MS1 gives Co4Ni3Ga [I4/mmm] a density of states N(E) averaged over approximately EF ± 0.2 eV of 0.565 states/eV per atom, a spin polarization near EF of -35.65 % and a maximum local spin moment of 1.802 μ_B.
HISS+SOC gives monoclinic Mn2VZrHf2Si4 [Cm] a density of states N(E) averaged over approximately EF ± 0.2 eV of 0.313 states/eV per atom.
PBEsol predicts that La2Pd2In [P4/mbm] (remark: doubtful) has a density of states N(E) averaged over approximately EF ± 0.2 eV of 0.574 states/eV per atom.
LDA gives NiSi2 [Fm-3m] a density of states N(E) averaged over approximately EF ± 0.2 eV of 0.294 states/eV per atom, a Fermi-surface average of vF of 6.610 10⁵ m/s, a polycrystalline shear modulus in the Voigt-Reuss-Hill approximation of 54.35 GPa, a Young's modulus E in the Hill approximation of 147.0 GPa, an elastic stiffness constant C11 of 207.6 GPa and an elastic stiffness constant C12 of 145.2 GPa.